{"compound": "bilayer of α-In2Se3-type Al2Te3 (fourfold side down) midway between AbBcA BaAcB and AbBcA CbBaC stacking", "system": "stacking sequence read from the bottom up, capital letters denote anions", "method": "rev-vdW-DF2", "remark": "not checked against measurements; rough, as the gap is nearly or fully closed; sensitive to the choice of valence shells", "relative energy with respect to AbBcA BaAcB stacking [meV per unit cell]": 20.71, "d_int (distance between the layers' facing atomic planes) [Å]": 3.572}